DFT results

With r2SCAN + dilute-defect thermodynamics, we obtain for Al_Rh in RhAl (Pm-3m) (remark: not checked against measurements) an E_f,eff (low T, stoichiometric composition) of 3.05 eV.
With RPBE + dilute-defect thermodynamics, we obtain for V_Ni in NiSi (Pnma) (remark: not checked against measurements) an E_f,eff (low T, stoichiometric composition) of 1.26 eV.
With RPBE + dilute-defect thermodynamics, we obtain for Mo_i in Al8Mo3 (C2/m) (one Al displaced off-site, unit-cell angle β = 101°) (remark: not checked against measurements) an E_f,eff (low T, stoichiometric composition) of 5.16 eV.
With RPBE + dilute-defect thermodynamics, we obtain for Si_i in YSi (Cmcm) (remark: not checked against measurements) an E_f,eff (low T, stoichiometric composition) of 2.97 eV.